Q: What does DFT-PBEsol give for In3Ga2As2Sb3 (space group Cm) (+0.75% uniaxial strain along [100])?
A: The lattice parameter along the a axis is 14.64 Å, the unit-cell parameter b is 4.361 Å, the unit-cell edge length c is 10.70 Å, the ρ_calc is 5.615 g/cm^3, the avg. NN distance rNN is 2.596 Å and the shortest As nearest-neighbour distance is 2.478 Å.